First-principles data

Compound & Space group & Case & Functional & CBM depth below vacuum [eV] \\
\hline
MgSeO4 & I-4 & (100) surface, 8.1 Å film & LDA & 5.01 \\